[HSE] LiAlSe₂ (#122), (110) surface plane, 4.1 Å film: VBM depth below vacuum = 6.87 eV
[MS1] IrPd3Ni4Si8 (Cm), neutral C interstitial, 32-atom cell: DOS within ~0.4 eV of EF = 0.285 states/eV per atom
[r²SCAN] TiMo₃Ge₇Si (#6), neutral Ge vacancy (V_Ge) (next to 2 Ge, 2 Mo and 2 Ti), 24-atom cell: avg. 1NN radial relaxation around the defect (+ outward, − inward) = -0.012 Å, largest displacement of a host atom = 0.104 Å
[GGA-PBEsol] Sr₃Ga₃Si₂SbO₁₄ (#150), Cd-on-Ga substitution (Cd_Ga), 1 in 6: substitution energy E_sub = 4.43 eV